Calculated properties

crystal & symmetry & system & method & remark & result \\
\hline
amorphous Ga-Zn-O with Ga:Zn = 1:5 & - & O atom (neighbours Zn at 1.98 Å (which has 4 O), Zn at 1.99 Å (4 O), Zn at 2.13 Å (4 O), Zn at 2.15 Å (4 O); H at 2.27 Å; 2.27 Å from the defect) at interstitial H (charge 0; as H on metal; nearest metals Zn at 1.7 Å, Zn at 1.8 Å, Zn at 2.4 Å, Zn at 2.7 Å and Zn at 3.4 Å) & LAK on r2SCAN geometries & a learned potential made the glass; the structure isn't a minimum in HSE06; this form is never the stable one in HSE06 & integrated s spin density within the atom's PAW sphere 0.005 electrons; p component of the local spin magnetization in the PAW sphere 0.121 electrons \\
cyclo[CCCH(O)CHCHCH]* → CHCHCHCCCHO* on Ir(211) & - & - & r2SCAN+rVV10//rev-vdW-DF2 & the same calculation in rev-vdW-DF2 missed its lab check & intrinsic activation energy of the surface step, from the adsorbed reactant 0.88 eV \\
substitutional N at the Si site 1.4 Å below the Si-terminated (011) surface of MnP-type RhSi & - & axes b < a < c, N relaxes off the site & r2SCAN+rVV10 on rescaled rev-vdW-DF2 geometries & the same calculation in rev-vdW-DF2 missed its lab check on pure metals & energy change on replacing one silicon atom with nitrogen drawn from gaseous NH₃ less 3/2 H₂, the removed atom going to solid silicon 4.09 eV; ΔE_seg (this site minus the equivalent site at 4.2 Å depth) -0.73 eV \\
rock salt AlN with compensating vacancies on 2.08% of the cation sites and compensating vacancies on 2.08% of the N sites & - & stress-free, Al47N47 cell & r2SCAN+rVV10 & - & lattice parameter a 4.040 Å \\
amorphous SiO2 with 4.1 OH per nm² & - & band of the bend of CH bonded to two C and Hf (the 5th highest in wavenumber of 6 such; 2 modes per cell) at the reacting site after the step O-H* + O-Hf(C5H5)(NMe2)2* → (O)2Hf(C5H5)(NMe2)* + HNMe2 (earlier: HfCp(NMe2)3 binds at O-H and loses NMe2 as HNMe2), 1.5 nm² cell & r2SCAN+rVV10 & not checked against measurements; one small patch, and a learned potential made the glass; the product may have lower forms & infrared intensity I⊥ (per cell, field perpendicular to the surface plane) 1.6 km/mol \\
AuAl & P21/m & Au on Al's site paired with one Al vacancy, cell with β = 92° & r²SCAN & not checked against measurements; a lower path may exist & migration volume Vm across (100) 5.9 Å^3; attempt frequency ν* from harmonic transition-state theory (Vineyard), across (100) 11 THz; absolute value of the unstable-mode frequency at the transition state across (100) 1.9 THz \\
rhodium & Fm-3m, cubic & hop of a single Cr impurity into an adjacent Rh vacancy, 2.69 Å jump with fractional vector 0, 0.5, 0.5 & RPBE + a wind-force scattering model & the same calculation in r2SCAN missed its lab check; the calculated sign isn't robust; its sign is often wrong in transition metals & electron-wind coefficient K = Z*_wind ρ for current along the jump (negative for a push along the electron flow) 20 uOhm cm \\
gaseous SiMe3(NH2)⁺ & - & doublet, cation of: aminotrimethylsilane & ωB97X-D3(BJ) & - & shortest Si–C bond length (central atom to ligand) 1.844 Å; longest centre–ligand distance r_max(Si–C) 1.876 Å; Si-N internuclear distance 1.836 Å; min ∠C-Si-C 114 deg; largest angle subtended at Si by two C atoms 117 deg; smallest angle subtended at silicon by its carbon and nitrogen neighbours 97 deg \\
N-doped 4H-SiC (P6₃mc, 1.0×10²¹ cm⁻³, 2.08% of Si sites substituted) & - & periodic array of neutral dopants, site beside 4 C (hexagonal), at the undoped r2SCAN lattice, site symmetry 3m, no spin-orbit coupling & HSE06 on r2SCAN geometries & not checked against measurements; another form is close in energy, and other methods may prefer it & calculated mean energy of the majority-spin N p level in the gap (above the valence band edge) 0.96 eV; calculated bottom of the majority-spin N p level in the gap (above the valence band edge) 0.96 eV; calculated top of the majority-spin N p level in the gap (above the valence band edge) 0.96 eV; fractional occupation of the in-gap N p level in the majority spin channel 100 %; share on N of the majority-spin N p level in the gap 33 % \\
the reaction SiH2* → SiH* + H* on Ni/Si-terminated NiSi(010) (axes b < a < c) & - & - & optB88-vdW//rev-vdW-DF2 & the same calculation in rev-vdW-DF2 missed its lab check; the saddle has no imaginary mode on a rigid slab & intrinsic activation energy of the surface step, from the adsorbed reactant 0.17 eV \\
bilayer-stepped 4H-SiC(0001), otherwise H-saturated & - & reaction SiHCl(g) → SiHCl* (addition to dangling bonds; the Si atom bridges the two sites) at two neighbouring atoms of a step's edge (bare C and bare C), 2.62 nm² cell & ωB97M-V//r2SCAN+rVV10 & r2SCAN+rVV10 missed its lab check on barriers; a spin crossing wasn't calculated & activation energy from the adsorbed state 0.09 eV; transition-state energy relative to the separated reactants -3.33 eV; backward reaction barrier 0.37 eV \\
aqueous [Pb(C4H4O6)(H2O)] & - & distorted seesaw, singlet, ligand bound by 1 alcohol OH and 2 carboxyl O, protonated at alcohol O and coordinated alcohol O; ligand, in any protonation state: L-tartrate & ωB97M-V/SMD//B3LYP-D4 with no outer waters & - & min. Wiberg BO for Pb–O(carboxyl) 0.34; highest Wiberg bond index for coordination of the ligand's carboxyl oxygen to lead 0.35; Wiberg bond order from Pb to the ligand's alcohol OH 0.20; Wiberg bond index between lead and the aqua ligand 0.22 \\
non-crystalline In–Ga–Zn oxide with [In]:[Ga]:[Zn] = 4:2:3 & - & Zn atom (bonded to 4 O; 3.62 Å from the defect) at an O vacancy (charge 0; the missing O was bonded to 3 In and 1 Zn; nearest metals In at 1.8 Å, Zn at 1.8 Å, In at 2.5 Å, In at 3.1 Å and Zn at 3.6 Å) & HSE06 on r2SCAN geometries & such values missed their lab check; a learned potential made the glass & ⁶⁷Zn NMR quadrupolar coupling parameter C_Q -23.5 MHz \\
elementary step SiCl₃CH₃* + * → CH₃* + SiCl₃* on Ni(111) & - & - & rev-vdW-DF2 & not checked against measurements & ΔEr (each adsorbed species calculated separately) -0.67 eV \\
gas-phase dissociative ionization e⁻ + TiCpMe → TiCp + CH3⁺ + 2 e⁻ & - & - & ωB97M-V//ωB97X-D3(BJ) & not checked against measurements; a ground state's spin is unsure & thermochemical threshold at 0 K 12.79 eV \\
clean Cu(111) surface & - & band of the twist of CH2 bonded to C and S (mixed with the rock of CH3 bonded to C; the lower in wavenumber of 2 such; one mode per cell) at the reacting site after the step EtSH → SEt* + H* (EtSH dissociates at a bond to H), 0.9 nm² cell & GGA-PBEsol & such values missed their lab check in r2SCAN+rVV10; the product may have lower forms & harmonic vibrational frequency 960 cm-1 \\